Calculated properties

Task: estimate the rMS-RPBEl result for a neutral Zr-on-Hf antisite defect in cubic FeMnZrHf in #216 (32-atom host supercell).
Answer: density of states within about 0.4 eV of the Fermi level 0.846 states/eV per atom, net spin moment of the cell 0.000 μB and largest spin moment on one atom 0.000 μB

Q: What does DD-r²SCANH give for a neutral vacant Cs site in trigonal CrLiCs2I6 in #164 (30-atom host supercell) (remark: doubtful: the k-mesh, or the interpolation on it, may be too coarse)?
A: The calculated widest gap near the Fermi level is 1.920 eV.